Computed values

formula & symmetry & system & functional & remark & result \\
\hline
an extra Rh atom in phosphosilicate glass with one P to eight Si & - & charge -1, mean over cells' lowest sites & r²SCAN & the glass is a bond-switching model & Q$_B$(Rh) -0.25 e; total magnetic moment 0.0 μ_B \\
bare Rh(111) & - & surface Rh atom (bonded to 9 Rh, and to C and Cr of the adsorbate; level with the adsorbate-free surface's top heavy atom; one of 3 alike) beside reacted Cr(CO)6 (split into C4CrO4 (on Rh) and 2 × CO (on Rh)), coverage 1.01 per nm² & r2SCAN on r2SCAN+rVV10 geometries & other products may be lower & ground-state Bader charge of Rh -0.07 e; Bader charge on Rh in the core-hole state, including the charge of the hole -0.18 e; initial-state Rh 3d5/2 CLS range over like atoms (max − min) 0.22 eV \\
MoN & #62 & rhodium incorporated on the nitrogen sublattice & r²SCAN & - & net Bader charge of rhodium -0.80 e; Rh magnetic moment 0 μ_B; Ω$_{rel}$ 13.2 Å^3; nearest Rh–Mo separation 2.34 angstrom; nearest Rh–N separation 2.86 angstrom \\
TiN & Fm-3m & Rh migration by the interstitial mechanism & r²SCAN & - & Q$_{Bader}$(Rh), lowest-energy state 0.04 e; local magnetic moment on Rh in the most stable configuration 0 μ_B; ground-state relaxation volume 24.8 Å^3; nearest rhodium-nitrogen separation in the lowest-energy state 2.00 angstrom; nearest rhodium-titanium separation in the lowest-energy state 2.08 angstrom \\
V$_2$N & #162 & interstitial rhodium (Rh$_\text{i}$) diffusion & r²SCAN & - & Q$_{Bader}$(Rh), lowest-energy state -1.54 e; local magnetic moment on Rh in the most stable configuration 0 μ_B; ground-state relaxation volume 18.7 Å^3; nearest rhodium-vanadium separation in the lowest-energy state 2.16 angstrom \\